[DFT (r2SCAN)] AuAg (Pmma, No. 51), (1,1) superlattice: B0 = 126 GPa
[r²SCAN+rVV10] FeHf6Se2 (P-62m, No. 189): D(E) averaged from about 0.4 eV below to about 0.4 eV above EF = 0.603 states/eV per atom
[DFT (LDA)] AlPd2Ti (P6_3/mmc, No. 194): D(E) averaged from about 0.4 eV below to about 0.4 eV above EF = 0.690 states/eV per atom
[DFT (PBEsol)] Al2Zr6BC (Fm-3m, No. 225), (1,1) superlattice: average volume per atom = 18.5 Å^3/atom